Simulation summary

When the 121Sb nuclear gamma resonance (NGR) spectrum of Na₂PuSbSe₄ (No. 10) is calculated with r2SCAN+rVV10, the isomer shift against InSb (Sb) is -8.32 mm/s, the quadrupole coupling (Sb) is 0.94 mm/s, the field gradient Vzz (Sb) is 2.15 ×10²¹ V/m² and the field gradient's asymmetry (Sb) is 0.98. When the 121Sb nuclear gamma resonance (NGR) spectrum of Ti₂SbS (No. 160) is calculated with r²SCAN, the isomer shift against InSb (Sb) is 0.77 mm/s, the quadrupole coupling (Sb) is 4.19 mm/s, the field gradient Vzz (Sb) is -9.57 ×10²¹ V/m² and the field gradient's asymmetry (Sb) is 0.00. We ran r²SCAN on the 121Sb nuclear gamma resonance (NGR) spectrum of CoSbTe (No. 10) and found that its isomer shift against InSb (Sb) is -0.40 mm/s, its quadrupole coupling (Sb) is 3.70 mm/s, its field gradient Vzz (Sb) is 8.44 ×10²¹ V/m² and its field gradient's asymmetry (Sb) is 0.98. We ran r²SCAN on the 121Sb Mössbauer spectrum of Ca2Pt4Si3Sb (P-4m2) and found that its isomer shift against InSb (Sb) is 1.09 mm/s, its quadrupole coupling (Sb) is 7.27 mm/s, its field gradient Vzz (Sb) is -16.6 ×10²¹ V/m² and its field gradient's asymmetry (Sb) is 0.00. We ran r²SCAN on the 121Sb nuclear gamma resonance (NGR) spectrum of Rh₄Sn₃Sb (No. 6) and found that its isomer shift against InSb (Sb) is 1.37 mm/s, its quadrupole coupling (Sb) is -3.57 mm/s, its field gradient Vzz (Sb) is 8.14 ×10²¹ V/m² and its field gradient's asymmetry (Sb) is 0.90. When the 121Sb Mössbauer spectrum of La3SbO7 (Cmcm) is calculated with r²SCAN, the isomer shift against InSb (Sb) is 7.90 mm/s, the quadrupole coupling (Sb) is -5.03 mm/s, the field gradient Vzz (Sb) is 11.5 ×10²¹ V/m² and the field gradient's asymmetry (Sb) is 0.07. When the 121Sb nuclear gamma resonance (NGR) spectrum of Ca₂Pd₆Sb (No. 12) is calculated with r²SCAN, the isomer shift against InSb (Sb) is 2.10 mm/s, the quadrupole coupling (Sb) is 5.43 mm/s, the field gradient Vzz (Sb) is -12.4 ×10²¹ V/m² and the field gradient's asymmetry (Sb) is 0.43. We ran r²SCAN on the 121Sb Mössbauer spectrum of CuSbTe (P213) and found that its isomer shift against InSb (Sb) is -3.08 mm/s, its quadrupole coupling (Sb) is -8.60 mm/s, its field gradient Vzz (Sb) is 19.6 ×10²¹ V/m² and its field gradient's asymmetry (Sb) is 0.00. When the 121Sb nuclear gamma resonance (NGR) spectrum of La₄SbTe₇ (No. 115) is calculated with r2SCAN+rVV10, the isomer shift against InSb (Sb) is -1.99 mm/s, the quadrupole coupling (Sb) is 20.12 mm/s, the field gradient Vzz (Sb) is -45.9 ×10²¹ V/m² and the field gradient's asymmetry (Sb) is 0.00. We ran r²SCAN on the 121Sb nuclear gamma resonance (NGR) spectrum of MoNi₆Sb (No. 25) and found that its isomer shift against InSb (Sb) is 3.89 mm/s, its quadrupole coupling (Sb) is 0.59 mm/s, its field gradient Vzz (Sb) is -1.36 ×10²¹ V/m² and its field gradient's asymmetry (Sb) is 0.28. We ran r2SCAN+rVV10 on the 121Sb nuclear gamma resonance (NGR) spectrum of Ca₂AgSb (No. 123) and found that its isomer shift against InSb (Sb) is 0.81 mm/s, its quadrupole coupling (Sb) is 6.53 mm/s, its field gradient Vzz (Sb) is -14.9 ×10²¹ V/m² and its field gradient's asymmetry (Sb) is 0.00. We ran r²SCAN on the 121Sb nuclear gamma resonance (NGR) spectrum of Ag₇Sb (No. 225) and found that its isomer shift against InSb (Sb) is -1.58 mm/s and its quadrupole coupling (Sb) is 0.00 mm/s. When the 121Sb Mössbauer spectrum of HgSbP (P3m1) is calculated with r2SCAN+rVV10, the isomer shift against InSb (Sb) is -2.98 mm/s, the quadrupole coupling (Sb) is 2.23 mm/s, the field gradient Vzz (Sb) is -5.08 ×10²¹ V/m² and the field gradient's asymmetry (Sb) is 0.00. When the 121Sb Mössbauer spectrum of Ga4Sb3As (P-43m) is calculated with r2SCAN+rVV10, the isomer shift against InSb (Sb) is 0.84 mm/s, the quadrupole coupling (Sb) is 1.16 mm/s, the field gradient Vzz (Sb) is -2.65 ×10²¹ V/m² and the field gradient's asymmetry (Sb) is 0.00. When the 121Sb nuclear gamma resonance (NGR) spectrum of FrSrSb (No. 129) is calculated with r2SCAN+rVV10, the isomer shift against InSb (Sb) is 1.15 mm/s, the quadrupole coupling (Sb) is -1.75 mm/s, the field gradient Vzz (Sb) is 3.99 ×10²¹ V/m² and the field gradient's asymmetry (Sb) is 0.00. We ran r²SCAN on the 121Sb nuclear gamma resonance (NGR) spectrum of schafarzikite-type ZnSb₂O₄ and found that its isomer shift against InSb (Sb) is -2.63 mm/s, its quadrupole coupling (Sb) is 16.72 mm/s, its field gradient Vzz (Sb) is -38.1 ×10²¹ V/m² and its field gradient's asymmetry (Sb) is 0.10. When the 121Sb Mössbauer spectrum of MgSbF5 (P21/c) is calculated with r²SCAN, the isomer shift against InSb (Sb) is -8.23 mm/s, the quadrupole coupling (Sb) is 10.30 mm/s, the field gradient Vzz (Sb) is -23.5 ×10²¹ V/m² and the field gradient's asymmetry (Sb) is 0.07. When the 121Sb nuclear gamma resonance (NGR) spectrum of Rh₃Sn₂Sb₂ (No. 14) is calculated with r²SCAN, the isomer shift against InSb (Sb) is -0.05 mm/s, the quadrupole coupling (Sb) is -12.29 mm/s, the field gradient Vzz (Sb) is 28.0 ×10²¹ V/m² and the field gradient's asymmetry (Sb) is 0.30. When the 121Sb nuclear gamma resonance (NGR) spectrum of CdBiSb (No. 2) is calculated with r2SCAN+rVV10, the isomer shift against InSb (Sb) is -1.97 mm/s, the quadrupole coupling (Sb) is 5.75 mm/s, the field gradient Vzz (Sb) is -13.1 ×10²¹ V/m² and the field gradient's asymmetry (Sb) is 0.32. We ran r²SCAN on the 121Sb nuclear gamma resonance (NGR) spectrum of MgPd₇Sb₂ (No. 139) and found that its isomer shift against InSb (Sb) is 1.40 mm/s, its quadrupole coupling (Sb) is 3.48 mm/s, its field gradient Vzz (Sb) is -7.94 ×10²¹ V/m² and its field gradient's asymmetry (Sb) is 0.00. We ran r²SCAN on the 121Sb nuclear gamma resonance (NGR) spectrum of TiAlSb (No. 139) and found that its isomer shift against InSb (Sb) is 1.13 mm/s, its quadrupole coupling (Sb) is 5.35 mm/s, its field gradient Vzz (Sb) is -12.2 ×10²¹ V/m² and its field gradient's asymmetry (Sb) is 0.00. When the 121Sb nuclear gamma resonance (NGR) spectrum of C₂₀H₂₀AgF₆N₄Sb (No. 82) is calculated with r2SCAN+rVV10, the isomer shift against InSb (Sb) is 9.91 mm/s, the quadrupole coupling (Sb) is 0.25 mm/s, the field gradient Vzz (Sb) is -0.56 ×10²¹ V/m² and the field gradient's asymmetry (Sb) is 0.00. We ran r2SCAN+rVV10 on the 121Sb nuclear gamma resonance (NGR) spectrum of Tl₄InSbCl₁₂ (No. 123) and found that its isomer shift against InSb (Sb) is 4.57 mm/s, its quadrupole coupling (Sb) is -0.67 mm/s, its field gradient Vzz (Sb) is 1.53 ×10²¹ V/m² and its field gradient's asymmetry (Sb) is 0.00. We ran r2SCAN+rVV10 on the 121Sb Mössbauer spectrum of BaCaMgSbP (Cmc21) and found that its isomer shift against InSb (Sb) is 1.51 mm/s, its quadrupole coupling (Sb) is 4.29 mm/s, its field gradient Vzz (Sb) is -9.79 ×10²¹ V/m² and its field gradient's asymmetry (Sb) is 0.42.